Calculated properties

Task: estimate the PBEsol result for the band of the Ge-H stretch of GeH bonded to Si (one mode per cell) at the reacting site after the step GeH3* → GeH* + H2(g) (at two bonded surface atoms (Si-GeH3 and Si-H)) on H-terminated Si(110) (apart from the reaction site) (1.3 nm² cell) (remark: the product may have lower forms).
Answer: average length of the bonds undergoing the stretching vibration 1.592 Å

Task: estimate the r2SCAN+rVV10 result for the band of the Si-N stretch of NH2 bonded to Hf and Si (mixed with the motion of the slab's own bonds; one mode per cell) at the reacting site after the step N-H* + Hf(NEtMe)4 → N-Hf(NEtMe)3* + HNEtMe on α-cristobalite SiO2(101) slab bearing 4.9 NH2 per square nanometer of surface (1.6 nm² cell) (remark: one of several forms of this termination; the product may have lower forms).
Answer: average length of the bonds undergoing the stretching vibration 1.756 Å and bond-projected interatomic force constant in Cartesian coordinates 16.0 eV/Å²